{"formula": "monoclinic hafnium oxide", "sg": "P2_1/c", "case": "native O interstitial neighboring a S atom occupying an O lattice site", "xc": "DFT-HSE06", "remark": "S_O–O_i(0) has rearranged away from the named sites", "binding energy (positive means attraction) for neutral pair from neutral constituents [eV]": 1.99}
{"formula": "monoclinic zirconia", "case": "Hf atom occupying a Zr lattice site neighboring a Ge atom occupying a Zr lattice site", "xc": "DFT-HSE06", "binding energy (positive means attraction) for Fermi level at the host's own trapped hole's level [eV]": 0.02, "binding energy (positive means attraction) for Fermi energy at mid-gap [eV]": 0.01, "binding energy (positive means attraction) for Fermi energy at the conduction band edge [eV]": 0.02, "binding energy (positive means attraction) for neutral pair from neutral constituents [eV]": 0.01}